Computed values

Task: estimate the r²SCAN+rVV10 result for trigonal Rb3Mg2SnBr9 (rubidium magnesium tin bromide) (P-3m1).
Answer: ⟨q_Bader⟩(Rb) 0.89 e, ⟨q_Bader⟩(Mg) 1.71 e, ⟨q_Bader⟩(Sn) 1.24 e and ⟨q_Bader⟩(Br) -0.81 e

Q: What does DFT-r2SCAN give for BaAu4Ge2 (C2/m)?
A: The Ba-5d N(E_F) per eV per Ba atom is 0.24, the Au-5d N(E_F) per eV per Au atom is 0.053, the Ge-4s N(E_F) per eV per Ge atom is 0.047 and the Ge-4p N(E_F) per eV per Ge atom is 0.29.

Q: What does DFT-r2SCAN give for monoclinic At1 Cl1 Ga1 (C2/m)?
A: The r2SCAN E_g w/o SOC is 2.03 eV.

Q: What does DFT-r2SCAN give for tetragonal KPt4B4 (potassium platinum boride) (I4/m)?
A: The free-carrier plasma frequency is 3.86 eV, the r.m.s. Fermi speed is 5.03 ×10⁵ m/s, the product of electrical resistivity ρ and carrier mean free path λ is 18.0 ×10⁻¹⁶ Ω m², the smallest intraband plasma frequency is 3.54 eV, the max. plasma freq. is 4.44 eV and the ρλ along the most favorable axis is 15.9 ×10⁻¹⁶ Ω m².

Task: estimate the DFT-r2SCAN result for orthorhombic CsLu2F7 (cesium lutetium fluoride) (Cmmm).
Answer: average Bader volume per Cs atom 34.3 Å³, average Bader volume per Lu atom 11.5 Å³ and average Bader volume per F atom 15.7 Å³

Q: What does r²SCAN+rVV10 shifted to the HSE06 gap give for C14H28MnN6O4S2 (P-1)?
A: The long-wavelength index of refraction is 1.64, the ion-clamped dielectric constant is 2.70, the real refractive index (589 nm) is 1.67, the static electronic birefringence is 0.089, the birefringence Δn at 589 nm is 0.100 and the constringence is 42.

Task: estimate the r²SCAN+rVV10 result for SrSn3Te4 (P4/mmm).
Answer: tin 5s occupation number per atom 1.9, occupied Sn 5s band centre relative to the VBM -6.44 eV, tin 5p occupation number per atom 1.9, tellurium 5s occupation number per atom 1.8, occupied Te 5s band centre relative to the VBM -11.43 eV and tellurium 5p occupation number per atom 4.6

Q: What does DFT-r2SCAN give for monoclinic Ca3AlN3 (calcium aluminum nitride) (P21/c)?
A: The average electron effective mass is 0.45 mₑ.

Q: What does DFT-r2SCAN give for Cs2VOF5 (I4mm)?
A: The zz component of the Cs electric-field-gradient tensor in its principal axis system is -3.14 ×10²¹ V/m², the asymmetry parameter of the electric field gradient at Cs is 0.39, the Cs quadrupolar coupling magnitude is 0.260 MHz, the highest-frequency Cs NQR line is 0.055 MHz, the zz component of the V electric-field-gradient tensor in its principal axis system is -9.29 ×10²¹ V/m² and the asymmetry parameter of the electric field gradient at V is 0.00.

Task: estimate the DFT-r2SCAN result for orthorhombic FeUSe3 (iron uranium selenide) (Cmcm).
Answer: C11 152 GPa, C12 48.9 GPa, C13 60.5 GPa, C22 84.6 GPa, C23 56.3 GPa and C33 147 GPa

Q: What does DFT-r2SCAN give for Sr3Mg2Zn7 (R-3m)?
A: The hyperbolic window width is 0.00 eV and the average interband ε₂ between 800 and 2500 nm is 49.

Q: What does DFT-r2SCAN give for monoclinic Ag2 F8 Si1 Sr1 (P2/m)?
A: The energy spacing of the two uppermost valence bands is 0.23 eV.

Q: What does DFT-r2SCAN give for cubic intermetallic TiPdPtGa (F-43m)?
A: The DOS at the Fermi level is 0.73 per eV per atom.

Q: What does DFT-r2SCAN give for tetragonal CaPd4Si4 (calcium palladium silicide) (P42/nmc)?
A: The ΔE_f is -0.59 eV atom⁻¹.

Task: estimate the DFT-r2SCAN result for tetragonal intermetallic Ti2NbMo5 (I4/mmm).
Answer: C11 332 GPa, C12 151 GPa, C13 158 GPa, C33 332 GPa, C44 29.5 GPa and C66 33.0 GPa

Q: What does r²SCAN+U give for monoclinic K3UO4 (potassium uranium oxide) (P2/c)?
A: The electron density-of-states effective mass is 14 mₑ, the electron effective density of states (Nc) at 300 K is 1.3e+21 cm⁻³, the gap to the next-higher conduction band in the same spin channel is 0.16 eV, the hole DOS mass m_dh is 35 mₑ, the effective valence band density of states (300 K) is 5.3e+21 cm⁻³ and the energy offset ΔE to the next same-spin valence band is 1.31 eV.